{"formula": "Ba3Gd2IrO9", "sg": "P-3m1", "xc": "r2SCAN shifted to the HSE06 gap", "refractive index at 589 nm (across c)": 2.40, "refractive index at 589 nm (along c)": 2.49}